Simulation summary

1. Ba2NiTeO6 (Fm-3m): r2SCAN+U Pugh's ductility index (B/G) 1.74, longitudinal elastic wave velocity (v<sub>l</sub>) 5.86 km s⁻¹, shear wave velocity 3.35 km s⁻¹, Debye velocity 3.72 km s⁻¹, θ<sub>D</sub> 466 K, minimum lattice thermal conductivity 1.2 W/mK
2. TlPF<sub>6</sub> (R-3): DFT (r2SCAN) average volume of thallium atoms by Bader partitioning 29.2 Å³, average volume of phosphorus atoms by Bader partitioning 2.2 Å³, average volume of fluorine atoms by Bader partitioning 14.0 Å³
3. GaEu<sub>2</sub>O<sub>3</sub>F (P4/nmm): DFT (r2SCAN) magnetization M 2.00 Bohr magnetons per atom
4. Ti6MnBi2 (P-62m): DFT (r2SCAN) ρλ product along the least favorable axis 121 ×10⁻¹⁶ Ω m²
5. Y3Ni8Cu (R3m): DFT (r2SCAN) 4d-projected local density of states at the Fermi level per eV per yttrium atom 0.32, 3d-projected local density of states at the Fermi level per eV per nickel atom 0.71, 3d-projected local density of states at the Fermi level per eV per copper atom 0.063
6. Au<sub>2</sub>CaSr<sub>2</sub> (P4/mbm): DFT (r2SCAN) reflectance at 450 nm 63 %, reflectance at 550 nm 67 %, reflectance at 633 nm 69 %, reflectance at 650 nm 69 %
7. Al<sub>8</sub>Cr<sub>4</sub>Ce (I4/mmm): DFT (r2SCAN) intraband plasma frequency 1.79 eV, √⟨v_F²⟩ 2.58 ×10⁵ m/s, ρ·λ 42.9 ×10⁻¹⁶ Ω m², lowest Drude plasma frequency 1.49 eV, maximum plasma frequency 1.93 eV, electrical resistivity times electron mean free path (ρ·λ) for transport along the best axis 37.1 ×10⁻¹⁶ Ω m²
8. Mn2Ni3Pt2 (C2/m): DFT (r2SCAN) nearest-neighbour Ni–Ni distance 2.55 Å, minimum manganese–platinum bond distance d<sub>min</sub> 2.59 Å, minimum manganese–nickel bond distance d<sub>min</sub> 2.60 Å